We ran r2SCAN on diffusion of the N vacancy in bulk rock-salt TiN (remark: not checked against measurements) and found that its migration barrier is 3.78 eV. We ran PBEsol on r2SCAN geometries on Si migration by the interstitial mechanism in TiTaN2 in I41/amd (an ordered alloy) (remark: not checked against measurements; sensitive to the numerical settings) and found that its migration barrier (along [100]) is 1.14 eV, its migration barrier (in all three dimensions) is 1.62 eV, its solution energy at the highest saddle (against bulk Si) is 9.63 eV and its migration barrier as a true interstitial, never resting on a host atom's site is 1.14 eV. When diffusion of the pair of substitutional As and a vacancy on Si sites in bulk MnP-type NiSi is calculated with RPBE (remark: not checked against measurements), the migration barrier is 1.39 eV. We ran PBEsol on diffusion of the O self-interstitial along the Σ13 (510)[001] symmetric tilt grain boundary in rock-salt MgO (charge 0) (remark: the same calculation in r2SCAN missed its lab check) and found that its migration barrier (along [1-50]) is 2.50 eV. We ran PBEsol on diffusion of the pair of substitutional Cl and a vacancy on Si sites along the Σ3 (112)[1-10] symmetric tilt grain boundary in fluorite CoSi2 (remark: not checked against measurements) and found that its migration barrier (along [1-10]) is 1.78 eV, its migration barrier (along [11-1]) is 2.64 eV, its migration barrier in the easiest direction minus the bulk's is 0.06 eV and its migration barrier in the easiest direction minus the bulk's, plus the segregation energy is -1.52 eV. We ran optB86b-vdW on r2SCAN geometries on Re migration by the vacancy mechanism in RuAl in Pm-3m (starting from Re on Ru's site and a vacancy of Ru, whose lowest pair has Re moved to Al's site) (remark: not checked against measurements; an upper bound; activation energies built on it missed their lab check) and found that its migration barrier (in all three dimensions) is 2.17 eV and its top of the highest hop in which the guest moves (above the lowest guest-vacancy pair) is 2.08 eV. When Ag_i diffusion in anatase TiO2 (path: the lowest for long-range travel, charge +2) is calculated with HSE06 (remark: not checked against measurements), the migration barrier is 1.05 eV and the migration volume (positive if pressure raises the barrier) is 4.2 Å³. When diffusion of the pair of substitutional Cl and a vacancy on Ni sites along the Σ5 (310)[001] symmetric tilt grain boundary in CsCl-type NiAl is calculated with PBEsol (remark: not checked against measurements; a lower path may exist), the migration barrier (along [001]) is 1.63 eV, the migration barrier (along [1-30]) is 3.50 eV, the migration barrier in the easiest direction minus the bulk's is -1.16 eV and the migration barrier in the easiest direction minus the bulk's, plus the segregation energy is -3.28 eV. When W diffusion via vacancies in ScAl in Pm-3m (starting from W on Sc's site and a vacancy of Sc, whose lowest pair has W moved to Al's site) is calculated with RPBE on r2SCAN geometries (remark: not checked against measurements; activation energies built on it missed their lab check), the migration barrier (in all three dimensions) is 1.88 eV and the top of the highest hop in which the guest moves (above the lowest guest-vacancy pair) is 1.88 eV. When vacancy-mediated Zr self-diffusion in ZrC in Fm-3m (self-diffusion) is calculated with RPBE on r2SCAN geometries (remark: not checked against measurements; a lower resting form isn't counted; activation energies built on it missed their lab check), the migration barrier (in all three dimensions) is 4.43 eV. When diffusion of the pair of substitutional Ti and a vacancy on Al sites along the Σ5 (310)[001] symmetric tilt grain boundary in CsCl-type RhAl is calculated with RPBE (remark: not checked against measurements), the migration barrier (along [001]) is 1.70 eV, the migration barrier (along [1-30]) is 3.41 eV, the migration barrier in the easiest direction minus the bulk's is -0.92 eV and the migration barrier in the easiest direction minus the bulk's, plus the segregation energy is -1.62 eV. When diffusion of the pair of substitutional Ge and a vacancy on Al sites in bulk Al3Sc is calculated with RPBE (remark: the same calculation in r2SCAN missed its lab check), the migration barrier is 1.05 eV. We ran optB86b-vdW on r2SCAN geometries on Y diffusion via vacancies in TiSi in Pnma (on Ti's site, paired with a vacancy of Ti, axes b < c < a) (remark: not checked against measurements; activation energies built on it missed their lab check) and found that its migration barrier (along [010]) is 3.24 eV, its upper bound on the migration barrier (in all three dimensions) is 3.72 eV and its top of the highest hop in which the guest moves (above the lowest guest-vacancy pair) is 2.89 eV. When Ag diffusion via vacancies in NbC in Fm-3m (on C's site, paired with a vacancy of C) is calculated with PBEsol on r2SCAN geometries (remark: not checked against measurements; the ideal crystal is unstable in this method; activation energies built on it missed their lab check), the migration barrier (in all three dimensions) is 3.10 eV and the top of the highest hop in which the guest moves (above the lowest guest-vacancy pair) is 2.96 eV. We ran RPBE on the Si adatom on Ni/Si-terminated δ-Ni2Si(101) (ideal cut, lowest-energy termination) (remark: the same calculation in r2SCAN missed its lab check on pure metals' adatoms) and found that its migration barrier (along [010]) is 0.70 eV and its activation energy of diffusion, formation plus migration (along [010], stoichiometric crystal at 300 °C) is 1.01 eV. We ran PBEsol on r2SCAN geometries on Mg_i diffusion in MoP in P-6m2 (remark: not checked against measurements) and found that its migration barrier (within the (001) plane) is 0.93 eV, its migration barrier (in all three dimensions) is 1.50 eV and its solution energy at the highest saddle (against bulk Mg) is 6.95 eV. We ran RPBE on r2SCAN geometries on Be diffusion via vacancies in NbAl3 in I4/mmm (on Al's site, paired with a vacancy of Al) (remark: not checked against measurements; activation energies built on it missed their lab check) and found that its migration barrier (within the (001) plane) is 1.15 eV, its upper bound on the migration barrier (in all three dimensions) is 1.15 eV and its top of the highest hop in which the guest moves (above the lowest guest-vacancy pair) is 1.15 eV. When Pd_i diffusion in Ti3SiC2 in P63/mmc is calculated with PBEsol on r2SCAN geometries (remark: not checked against measurements), the migration barrier (within the (001) plane) is 0.20 eV and the solution energy at the highest saddle (against bulk Pd) is 0.71 eV. We ran RPBE on r2SCAN geometries on Sb_i diffusion in Ti2N in P42/mnm (remark: not checked against measurements) and found that its migration barrier (along [001]) is 0.73 eV, its migration barrier (in all three dimensions) is 1.98 eV and its solution energy at the highest saddle (against bulk Sb) is 6.43 eV. We ran RPBE on r2SCAN geometries on Fe_i diffusion in Ta in Im-3m (remark: not checked against measurements; activation energies built on it missed their lab check) and found that its migration barrier (in all three dimensions) is 0.13 eV. When Ta_i diffusion in HfB2 in P6/mmm is calculated with PBEsol on r2SCAN geometries (remark: not checked against measurements; a lower path may be missing), the migration barrier (within the (001) plane) is 1.65 eV, the upper bound on the migration barrier (in all three dimensions) is 2.20 eV and the migration barrier as a true interstitial, never resting on a host atom's site is 1.85 eV. When Sn migration by the interstitial mechanism in IrO2 in P42/mnm is calculated with RPBE on r2SCAN geometries (remark: not checked against measurements), the migration barrier (along [001]) is 0.83 eV, the migration barrier (in all three dimensions) is 1.61 eV, the solution energy at the highest saddle (against bulk Sn) is 5.17 eV, the energy of the true interstitial above the lowest form, where it takes a host atom's site is 0.05 eV and the migration barrier as a true interstitial, never resting on a host atom's site is 0.78 eV. We ran PBEsol on diffusion of the pair of substitutional S and a vacancy on Ti sites along the (011) twin boundary in C54 TiSi2 (with a the shortest axis and c the longest) (remark: not checked against measurements; a path might leave an antisite behind) and found that its migration barrier (along [100]) is 3.38 eV and its migration barrier (along [01-1]) is 2.82 eV. We ran rev-vdW-DF2 on diffusion of the interstitial N in bulk θ-CuAl2 (remark: the same calculation in r2SCAN missed its lab check) and found that its migration barrier is 1.53 eV. We ran RPBE on r2SCAN geometries on Y diffusion via vacancies in Nb2N in P-31m (on Nb's site, paired with a vacancy of Nb) (remark: not checked against measurements; activation energies built on it missed their lab check) and found that its migration barrier (within the (001) plane) is 3.24 eV, its upper bound on the migration barrier (in all three dimensions) is 3.49 eV and its top of the highest hop in which the guest moves (above the lowest guest-vacancy pair) is 1.95 eV. We ran PBEsol on r2SCAN geometries on Pd migration by the vacancy mechanism in RuSi in Pm-3m (on Ru's site, paired with a vacancy of Ru) (remark: not checked against measurements; an upper bound; activation energies built on it missed their lab check) and found that its migration barrier (in all three dimensions) is 3.88 eV and its top of the highest hop in which the guest moves (above the lowest guest-vacancy pair) is 2.32 eV. When Na migration by the interstitial mechanism in Ta4N5 in I4/m is calculated with r2SCAN (remark: not checked against measurements; a lower path may be missing), the migration barrier (along [001]) is 5.35 eV, the upper bound on the migration barrier (in all three dimensions) is 5.63 eV and the solution energy at the highest saddle (against bulk Na) is 5.79 eV. We ran r2SCAN on Au migration by the vacancy mechanism in Nb4N3 in I4/mmm (on Nb's site, paired with a vacancy of Nb) (remark: not checked against measurements; activation energies built on it missed their lab check) and found that its migration barrier (within the (001) plane) is 4.17 eV, its upper bound on the migration barrier (in all three dimensions) is 4.80 eV and its top of the highest hop in which the guest moves (above the lowest guest-vacancy pair) is 2.25 eV. When Hf diffusion via vacancies in Ni2Al3 in P-3m1 (starting from Hf on Ni's site and a vacancy of Ni, whose lowest pair has Hf moved to Al's site) is calculated with r2SCAN (remark: not checked against measurements; an upper bound; activation energies built on it missed their lab check), the migration barrier (within the (001) plane) is 2.55 eV, the upper bound on the migration barrier (in all three dimensions) is 2.70 eV and the top of the highest hop in which the guest moves (above the lowest guest-vacancy pair) is 1.76 eV. We ran PBEsol on r2SCAN geometries on Ag_i diffusion in Nb in Im-3m (remark: not checked against measurements; activation energies built on it missed their lab check) and found that its migration barrier (in all three dimensions) is 0.20 eV. We ran optB86b-vdW on r2SCAN geometries on Ca diffusion via vacancies in Ru2Al3 in I4/mmm (on Ru's site, paired with a vacancy of Ru) (remark: not checked against measurements; activation energies built on it missed their lab check) and found that its migration barrier (within the (001) plane) is 3.53 eV, its upper bound on the migration barrier (in all three dimensions) is 8.73 eV and its top of the highest hop in which the guest moves (above the lowest guest-vacancy pair) is 3.53 eV. We ran optB86b-vdW on r2SCAN geometries on Ru diffusion via vacancies in Pd2Si in P-62m (on Pd's site, paired with a vacancy of Pd) (remark: not checked against measurements; activation energies built on it missed their lab check) and found that its migration barrier (along [001]) is 1.45 eV, its upper bound on the migration barrier (in all three dimensions) is 1.77 eV and its top of the highest hop in which the guest moves (above the lowest guest-vacancy pair) is 1.45 eV.